crystal; space group; system; theory; result
tetragonal Al2BaSe4; P4/nbm; (100) face, 2 Se termination above BaAl2, from the bulk band edges; HSE06; E_vac − E_VBM 6.7 eV
rhombohedral Mg3TeO6; R-3; tellurium self-interstitial (Te_i); HSE06; "(+4/+3) defect level above the top of the valence band 2.84 eV; (+4/+3) defect level below the bottom of the conduction band 2.26 eV; (+3/+2) defect level above the top of the valence band 2.92 eV; (+3/+2) defect level below the bottom of the conduction band 2.18 eV"